[r²SCAN] tetragonal titanium tantalum niobium nitride (Ti2TaNbN4) [#139], (100) surface, 4.3-Å-thick slab: mean NN distance = 2.105 Å, extent of the slab's atomic coordinates along the surface normal = 2.542 Å, minimum atomic pair distance r_min = 2.076 Å
[r2SCAN+SOC] Sr2CaTaO6 [P21/c], Ba substituting for Ca, 1 in 4: density of states within about 0.4 eV of the Fermi energy = 0.830 states/eV per atom